Task: estimate the r2SCAN+rVV10 result for takedaite (Ca$_3$(BO$_3$)$_2$).
Answer: heavier-carrier mean m* 1.83 m₀ and average effective mass m* of the heavier charge carrier relative to that of the lighter one 3.36

Q: What does r2SCAN+rVV10 give for Sn$_4$Se$_3$Cl$_2$ [P$\bar{3}$m1]?
A: The heavier-carrier mean m* is 0.43 m₀.

Q: What does r2SCAN give for Si3P2 [C2/m]?
A: The heavier-carrier mean m* is 0.42 m₀.

Q: What does r2SCAN+rVV10 give for orthorhombic perovskite BaZrS$_3$?
A: The heavier-carrier mean m* is 1.68 m₀.